Simulation summary

crystal  symmetry  method  DOS near E_F (about ±0.4 eV) [states/eV per atom]  highest spin moment of any atom [Bohr magnetons]  maximum on-site orbital magnetic moment (absolute value) [Bohr magnetons]
magnesium scandium manganese sulfide Mg2Sc3MnS8  R-3m, No. 166  LDA+SOC  0.223  3.513  0.002